Computed values

With r²SCAN+rVV10 with HSE06 band edges, we obtain for tetragonal Bi2OS2(001) on a cubic sodium fluoride (100) substrate a valence offset (film less substrate) of 3.02 eV and a conduction offset (film less substrate) of -5.15 eV. With r²SCAN+rVV10 with HSE06 band edges, we obtain for rhombohedral GST124(0001) on a zinc-blende zinc telluride (111)B substrate (remark: this method missed its lab check) a valence offset (film less substrate) of -0.21 eV and a conduction offset (film less substrate) of -2.11 eV.